aluminum at the Σ11 (332)[11̄0] symmetric tilt boundary of body-centered cubic Mo (solute concentration at the boundary of 1 atom/0.93 nm²) was studied in PBEsol (remark: the same calculation in r2SCAN missed its lab check), where its lowest segregation energy, referenced to a substitutional site in bulk Mo (negative values favour segregation) equals -0.07 eV.

Within PBEsol, Re at the Mo/TaN coincidence phase boundary, (110) plane of Mo against the Ta-terminated (0001) plane of WC-type TaN (Γ = 1/1.05 atoms/nm², 15:14 interface supercell, twisted by 0.4°, TaN lattice strained 1.4% and -0.7%) (remark: not checked against measurements; an idealized interface, with no sites tried inside the TaN) is found to have a lowest segregation energy, referenced to a substitutional site in bulk Mo (negative values favour segregation) of -0.27 eV.

Mg at the coincidence interface of Mo(110) with Al-terminated α-Al2O3(0001) (one solute atom per 0.77 nm², matched at 11:4 surface cells, rotated by 7.1°, Al2O3 strained by 2.4% and -3.9%) was studied in r2SCAN (remark: not checked against measurements; an idealized interface, with no sites tried inside the Al2O3; the cell's two interfaces act on each other across the thin layer), where its lowest segregation energy, referenced to a substitutional site in bulk Mo (negative values favour segregation) equals -2.28 eV.

Within r2SCAN, interfacial Sn in the Mo(110)/Ti-TiN(111) coincidence interface (Ti-terminated TiN) (Γ = 1/0.98 atoms/nm², 14:13 interface supercell, twisted by 0.8°, TiN lattice strained 0.2% and -2.7%) (remark: not checked against measurements; an idealized interface, with no sites tried inside the TiN) is found to have a lowest segregation energy, referenced to a substitutional site in bulk Mo (negative values favour segregation) of -0.75 eV.

Within PBEsol, Ta at the coincidence interface of Mo(110) with bcc Ta(110) (area per solute 0.63 nm², surface cell ratio 9:8, relative rotation 19.5°, residual Ta strain 1.1% / 1.1%) (remark: not checked against measurements; an idealized interface, with no sites tried inside the Ta; an atom of the conductor has entered the other material) is found to have a lowest segregation energy, referenced to a substitutional site in bulk Mo (negative values favour segregation) of 0.07 eV.

Within r2SCAN, Mn at the coincidence interface of Mo(110) with β-Si3N4(0001) (substituting on the most compressed Mo site, one solute atom per 1.05 nm², matched at 15:2 surface cells, rotated by 19.5°, Si3N4 strained by 3.6% and 1.5%) (remark: not checked against measurements; an idealized interface, with no sites tried inside the Si3N4) is found to have a solute binding energy relative to a substitutional site in bulk Mo, negative if bound of -0.21 eV.

Within r2SCAN, Cu at the coincidence interface of Mo(110) with O-terminated α-quartz SiO2(0001) (most stable interstitial site, one solute atom per 1.19 nm², matched at 17:6 surface cells, rotated by 4.7°, SiO2 strained by -0.9% and -4.3%) (remark: not checked against measurements; an idealized interface, with no sites tried inside the SiO2; the partner has distorted) is found to have a solute binding energy relative to a substitutional site in bulk Mo, negative if bound of -1.37 eV.

Ti at the coincidence interface of Mo(110) with Si-terminated 3C-SiC(111) (one solute atom per 0.84 nm², matched at 6:5 surface cells, rotated by 19.5°, SiC strained by 2.3% and 0.2%) was studied in PBEsol (remark: not checked against measurements; an idealized interface, with no sites tried inside the SiC), where its lowest segregation energy, referenced to a substitutional site in bulk Mo (negative values favour segregation) equals -0.12 eV.